## dried amorphous SiO2, with strained, exposed Si and 1.4 free OH per nm², MoCl5 adsorbed on a full inhibitor layer of butanethiol (bound by BuSH → C4H9S* + H*; 0.7 per nm²), 1.45 nm² cell, gas at 10 Pa
transition-state theory on HSE06-D3(BJ)//r²SCAN+rVV10 results
remark: not checked against measurements; one patch of a glass that a learned potential made; the slab has a lower form; with estimated vibrations
log10 of the fractional coverage of physisorbed or chemisorbed intact molecules in equilibrium with the gas at 400 °C, not counting reactions: -7.1